Simulation summary

| crystal | case | functional | remark | result |
|---|---|---|---|---|
| reaction Ru(C2H5)Cp(CO)* → RuCp(CO)* + C2H5* on Ru(10-15) | - | r2SCAN+rVV10//rev-vdW-DF2 | the same calculation in rev-vdW-DF2 missed its lab check; the barrier may be far too high, as the path may not begin at the reactant's lowest pose | forward activation barrier from the adsorbed reactant 0.75 eV |
| reaction Rh(acac)(cod)* → Rh(CH3C(O)CHC(CH2)O)(cod)* + H* on Rh(111) precovered with 5.1 H per nm² | 1.57 nm² cell, acac: acetylacetonate, cod: 1,5-cyclooctadiene | RPBE//rev-vdW-DF2 | the reactant is unbound in this method, so this means little | forward activation barrier from the adsorbed reactant 0.58 eV |
| the reaction CF3C(O)CCO* → CC(CF3)O* + CO* on Ir(211) | - | optB88-vdW//rev-vdW-DF2 | the same calculation in rev-vdW-DF2 missed its lab check | forward activation barrier from the adsorbed reactant 0.64 eV |
| the reaction Al(CH3)ClF* → Al(CH3)F* + Cl* on Al-terminated γ-TiAl(110) | - | rev-vdW-DF2 | this method missed its lab check | forward activation barrier from the adsorbed reactant 0.25 eV; energy of the activated complex relative to the reactant in the gas phase -1.56 eV |
| decomposition of chemisorbed or physisorbed CHC to surface-bound C2 and H on Co/Si-terminated CoSi2(110) | - | RPBE//rev-vdW-DF2 | - | forward activation barrier from the adsorbed reactant 1.30 eV |
| the reaction MoCp(NO)* → Mo(NO)* + (Cp)* on Mo(110) | - | RPBE//rev-vdW-DF2 | the path may rise further; only an estimate, as no saddle converged | forward activation barrier from the adsorbed reactant 1.24 eV |
| surface reaction CHNH_ads → CNH_ads + H_ads on NiSi(010) terminated by both Ni and Si atoms (axis convention b < a < c) | - | rev-vdW-DF2 | this method missed its lab check | forward activation barrier from the adsorbed reactant 1.28 eV |
| CH2N(C)CH2(ads) → CH2NC(ads) + CH2(ads) on δ-Ni2Si(100) with Ni termination, axes b < a < c | - | rev-vdW-DF2 | this method missed its lab check | forward activation barrier from the adsorbed reactant 1.16 eV |